{"formula": "tetragonal (P42/nmc) Hf0.5Zr0.5O2 with Gd on 12.5% of the cation sites, Si on 6.25% of the cation sites and compensating vacancies on 3.12% of the O sites", "case": "stress-free, one quasi-random Hf13Zr13Gd4Si2O62 cell", "xc": "r²SCAN+rVV10", "remark": "the tetragonal cell is distorted, and is tetragonal only on average", "Q_Bader(Si), mean [e]": 3.32}